Computed values

Compound & Space group & Case & Functional & Remark & Result \\
\hline
the reaction SiH2SiH2* → 2 SiH2* on Si-terminated ZrSi2(021) (axes c < a < b) & - & - & rev-vdW-DF2 & not checked against measurements & energy change of the surface reaction, each species adsorbed on its own 0.28 eV \\
zinc-blende ZnS & F-43m & Pt on Zn's site & HSE & - & nearest-neighbor Pt-S distance (charge state +1) 2.35 Å; Pt displacement from the ideal lattice site, charge state +1 0.04 Å; nearest-neighbor Pt-S distance (charge state 0) 2.34 Å; Pt displacement from the ideal lattice site, charge state 0 0.29 Å; nearest-neighbor Pt-S distance (charge state -1) 2.28 Å; Pt displacement from the ideal lattice site, charge state -1 0.71 Å \\
monoclinic As2Se3 & P21/c & W on As's site, on the 4e site with 3 Se neighbours at a mean 2.43 Å & HSE & a lower state may be missing; spin-orbit coupling matters here, and is left out; less sure for a partly filled d or f shell; a charge may not be stable & (+1/+2) level relative to the valence band maximum 0.59 eV; (+1/+2) level's depth below the conduction band minimum 1.45 eV; (0/+1) level relative to the valence band maximum 0.72 eV; donor ionization energy (0/+1) 1.32 eV \\
4H-silicon carbide & - & complex of a vacancy on the Si sublattice and a vanadium dopant on a Si site, hk configuration on Si sites, total magnetic moment 1 μ_B for q = 0 and 2 μ_B for q = -1 & HSE & the same atoms are lower as another defect; the spin is unsure; may be a broken-symmetry spin state & acceptor ionization energy (-1/0) 1.55 eV; (-1/0) level's depth below the conduction band minimum 1.59 eV \\
monoclinic zirconium oxide & - & Cl$_{\mathrm{O}}$-Al$_{\mathrm{Zr}}$ pair, charge -1, spin 1/2, on the O site with 3 Zr at a mean 2.09 Å, about C1 symmetry, nucleus: Zr with 7 O at 2.05 to 2.30 Å, 3.29 Å from the atom with the most spin & PBEsol on HSE06 geometries & - & ∫(ρ↑ − ρ↓) dV over the atom's Voronoi cell 0.050 electrons \\
InF$_{3}$(01-12) & - & ligand transfer F* + SiCl(CH3)3 → Cl* + SiF(CH3)3, which hands Cl to a top In atom (originally bonded to 6 F), lateral cell area of 1.17 nm² & HSE06-D3(BJ)//r²SCAN+rVV10 & r2SCAN+rVV10 missed its lab check on barriers; a more strongly bound state lies off this path & effective barrier including desorption, defined as the largest rise from any state to a later state 0.57 eV \\
layered hexagonal (held flat) ZnO with Zr on 4.17% of the cation sites and compensating vacancies on 4.17% of the cation sites & - & stress-free, one quasi-random Zn44Zr2O48 cell & HSE06 on r²SCAN+rVV10 geometries & not checked against measurements & ΔE$_{v}$ relative to wurtzite (anion alignment) -0.28 eV; conduction band edge position relative to the wurtzite conduction band edge, aligned at the anions 0.03 eV \\
amorphous TiSi2O6 & - & reaction Si-O + H2O → Si-OH + H-O of one molecule with one Si-O bond, at one 1.66 Å bond picked for a low transition state, with the attacked Si bonded to 4 O, and the leaving O to 1 Si and 1 Ti at an angle of 142° to the bond & r²SCAN+rVV10 & this method missed its lab check on reaction energies; a learned potential made the glass; other bonds change too; the search is unsure in glasses with a metal; counted from a lower form of the glass & energy change on reaction, starting from the free gas and the gas-free glass (negative when favoured) -0.77 eV \\
Ti diffusion along the (20-21)[1-210] symmetric tilt grain boundary in hcp Ru & - & - & GGA-PBEsol & the same calculation in r2SCAN missed its lab check & total activation energy for diffusion along [1-210] 3.28 eV; total activation energy for diffusion along [10-1-4] 4.79 eV; activation energy difference relative to bulk diffusion, along the easiest direction -2.05 eV; activation energy in the easiest direction minus the bulk value, plus the segregation energy -2.55 eV \\
an antiparallel bilayer of H-WTe2 on PtS2 in AbC AcA stacking & - & sites lettered from the bottom, anions in capitals, strained to a common lattice & HSE06 on r²SCAN+rVV10 geometries & not checked against measurements & calculated electronic band gap 0.97 eV \\
intermediate in the aqueous cleavage of the Si-O bond of SiH(SiH3)2-OH (a cluster model of silicon) by water (helped by H3PO4) & - & 3 further explicit waters, etchant at 1 mol/L, associative path; at this point: adduct & ωB97M-V/SMD//B3LYP-D4 & - & Wiberg index of the scissile Si–O bond to the leaving group 0.32; IAO atomic charge at the Si centre 0.60 e; leaving O atom charge (IAO) -0.72 e \\
the reaction Rh(EtCp)(cod)* → Rh(EtCp)* + cod* on Rh(111) precovered with 5.7 CO per nm² & - & 1.57 nm² cell, cod: 1,5-cyclooctadiene & RPBE//rev-vdW-DF2 & the barrier may be too high, as the path starts above the reactants' lowest state; DFT didn't follow the whole path & energy barrier for the surface reaction from the adsorbed initial state 2.45 eV \\
wurtzite zinc(II) oxide & P6$_{3}$mc, No. 186 & As$_{\mathrm{O}}$ center, spin state with total moment 1 μB for defect charge 0 and 0 μB for defect charge -1 & r²SCAN & from an extrapolated curve; such barriers missed their lab check, and real ones can be far lower & classical hole trapping barrier from configuration-coordinate potential energy curves, defect charge -1 before capture 0.21 eV \\
hydroxylated α-cristobalite SiO$_{2}$(101) (4.9 OH/nm², single silanols) & - & etch step (*O)3SiF + HF(g) → (*O)2SiF2 + *OH (HF breaking the Si-O back bond; biaxially strained by -4%), periodic slab with a lateral area of 1.50 nm² & transition-state theory on RPBE//r²SCAN+rVV10 & r2SCAN+rVV10 missed its lab check on barriers & base-10 logarithm of the reaction rate in s⁻¹ per unoccupied site, starting from the gaseous reactant at 1 Torr and 25 °C -20.2; base-10 logarithm of the reaction rate in s⁻¹ per unoccupied site, starting from the gaseous reactant at 1 Torr and 250 °C -10.5; base-10 logarithm of the reaction rate in s⁻¹ per unoccupied site, starting from the gaseous reactant at 1 Torr and 600 °C -5.3; log10 k (k in s⁻¹, reaction from the adsorbed state, 25 °C) -15.8; log10 k (k in s⁻¹, reaction from the adsorbed state, 250 °C) -3.7; log10 k (k in s⁻¹, reaction from the adsorbed state, 600 °C) 2.7 \\
InGaZnO4 (R3m) with Y on 11.1% of the In sites (1.4×10²¹ cm⁻³) & - & crystal with Ga and Zn in separate layers, periodic array of neutral dopants, at the undoped r2SCAN lattice, no spin-orbit coupling & TASK on r²SCAN geometries & not checked against measurements & M$_{rms}$·V$_{cell}$ for dopant scattering of electrons (q = 0.73 Å⁻¹, states 1.51 eV from E$_{c}$) 35 eV Å³ \\
amorphous In-Ga-Zn oxide (In:Ga:Zn = 3:1:1) & - & O atom (bonded to 4 In; 3.49 Å from the defect) at an O vacancy with one H 2.8 Å away (charge -1; as H on metal; the missing O was bonded to 3 In and 1 Ga; the metals nearest to the vacant site are Ga at 1.4 Å, In at 2.0 Å, In at 2.5 Å, In at 3.6 Å and Ga at 3.9 Å) & HSE06 on r²SCAN geometries & such values missed their lab check; a learned potential made the glass; metals trap two of the electrons, and in HSE06 such forms are almost never as stable as charge +1 & ¹⁷O quadrupole coupling constant (C_Q) -3.24 MHz \\
pristine GaAs (110) facet & - & C atom (bonded to 3 H and N; one of 8 alike) of intact adsorbed Zr(NMe2)4, θ = 0.74 nm⁻² & r²SCAN ΔSCF on r²SCAN+rVV10 geometries & its lab check passed, but had no case like this & C 1s core-level binding energy (CLBE, from the surface's pre-adsorption vacuum level, aligned to one measured peak) 291.08 eV \\
the aqueous cleavage of the Si-O bond of Si(CH=CH2)(CH3)2-OSiH3 (a cluster model of a silylated oxide or low-k film) by HF with H3O⁺ & - & 3 further explicit waters, etchant at 1 mol/L, its parts already together, direct path with no adduct & r²SCAN-D4/SMD//B3LYP-D4 & this method missed its lab check & overall free-energy barrier ΔG‡ (25 °C, largest climb from the reactants or any earlier minimum) 83.7 kJ mol⁻¹; log10 of the per-bond transition state theory rate in s⁻¹ at 25 °C with 1 M preformed etchant complex -1.9 \\
the intermediate in the aqueous oxidation of the Si-Si bond of SiH-Si at a corner of a ten-atom cage cut from silicon and capped with H, as on a (111) face (a cluster model of silicon) by H2O2 with F⁻ & - & 3 further explicit waters, etchant at 1 mol/L, its parts already together, multistep oxidation; at this point: with the bond whole & ωB97M-V/SMD//B3LYP-D4 & - & WBI of the Si–Si bond to the leaving group 0.91; IAO atomic charge at the Si centre -0.02 e; leaving Si atom charge (IAO) 0.53 e \\
hydroxylated rutile SnO$_{2}$ (110) surface with terminal and bridging OH densities of 4.7 and 4.7 nm⁻² respectively & - & reaction O-SnBr3* + H2O → O-SnBr2(OH)* + HBr (co-reactant's ligand exchange; following O-H* + SnBr4 → O-SnBr3* + HBr; the grafted Sn is bonded to one O and one OH of the surface), 1.29 nm² slab cell & transition-state theory on RPBE//r²SCAN+rVV10 & r2SCAN+rVV10 missed its lab check on barriers; sensitive to the slab's thickness & log₁₀ of the rate of crossing the barrier from the gas, per free site, in s⁻¹, at p = 1 Torr and T = 100 °C -6.9; log₁₀ of the rate of crossing the barrier from the gas, per free site, in s⁻¹, at p = 1 Torr and T = 200 °C -5.1; log₁₀ of the rate of crossing the barrier from the gas, per free site, in s⁻¹, at p = 1 Torr and T = 300 °C -3.9; log₁₀ of the rate of crossing the barrier from the gas, per free site, in s⁻¹, at p = 1 Torr and T = 400 °C -3.0 \\
hydroxylated α-Al$_{2}$O$_{3}$(0001) with a bridging OH density of 15.3 nm⁻² & - & band of the bend of CH bonded to two C (mixed with the bend of CH bonded to two C and Hf; the 7th highest in wavenumber of 7 such; one mode per cell) at the reacting site after the step O-H* + Hf(MeCp)2Me(OMe) → O-Hf(MeCp)2(OMe)* + CH4, lateral cell size 1.4 nm² & rev-vdW-DF2 & not checked against measurements; the product may have lower forms & IR band intensity per simulation cell (electric field along the surface normal) 4.4 km/mol \\
H loss from SiH$_{4}$* to give SiH$_{3}$* and H* on the Si-terminated (10-12) facet of TaSi$_{2}$ already carrying 7.9 Br adatoms per nm² & - & simulation cell of 1.53 nm² in the surface plane & r²SCAN+rVV10//rev-vdW-DF2 & the same calculation in rev-vdW-DF2 missed its lab check on clean surfaces' barriers; the surface itself rearranges; an adsorbed state may be short-lived; the layer has a lower arrangement that the search missed; the layer rearranges into a higher form than its reference, and a lower one may exist; may include a further rebuilding of the surface; getting through the layer probably has a higher barrier & E$_{a}$ of the reverse step, with the products adsorbed apart as the reference 0.71 eV \\
[V(C$_{2}$H$_{5}$NO$_{2}$)(OH)(H$_{2}$O)$_{4}$]2+ (solvent: water) & - & octahedral, triplet, ligand bound by 1 carboxyl O, protonated at amine N; ligand, in any protonation state: glycinate & ωB97M-V/SMD//B3LYP-D4 with 12 explicit outer waters & - & total IAO charge of the explicit outer hydration shell 0.61 e \\
rock-salt magnesia & - & Ag$_{\mathrm{Mg}}$ center, charge +2, spin 1/2, about D4h symmetry, nucleus: O with 1 Ag at 2.02 Å and 5 Mg at 2.15 to 2.27 Å, 2.02 Å from the atom with the most spin, mean of 4 alike & r²SCAN on HSE06 geometries & - & ¹⁷O quadrupolar coupling constant C$_{Q}$ -8.28 MHz; ∫(ρ↑ − ρ↓) dV over the atom's Voronoi cell 0.035 electrons \\